## tetragonal MgTaNbO6 (100) surface (P-42_1m, No. 113), 7.1 Å thick film
GGA-PBEsol results
surface energy: 1.09 J/m²